Simulation summary

compound	space group	method	single-crystal elastic constant C44 [GPa]	Poisson's ratio (Voigt–Reuss–Hill average)	longitudinal wave speed cL in a polycrystal [km s⁻¹]	polycrystalline shear wave velocity [km s⁻¹]	Debye temperature ΘD from the average sound velocity [K]
LuCuOS	R-3m, no. 166	MACE-MPA-0 (machine-learned potential)	61.15	0.278	4.958	2.749	371.9